crystal; symmetry; system; functional; remark; length of the most stretched Mg–O bond at 17.5% tensile strain [Å]; length of the most stretched Mg–O bond at 20% tensile strain [Å]; length of the most stretched Mg–O bond at 22.5% tensile strain [Å]; length of the most stretched Mg–O bond at 25% tensile strain [Å]; length of the most stretched Mg–O bond at 27.5% tensile strain [Å]; length of the most stretched Mg–O bond at 30% tensile strain [Å]
MgO (magnesium monoxide); Fm-3m, No. 225; tensile loading in the [111] direction, uniaxial stress state; r2SCAN meta-GGA; past the first instability in r2SCAN; 2.218; 2.241; 2.264; 2.287; 2.312; 2.336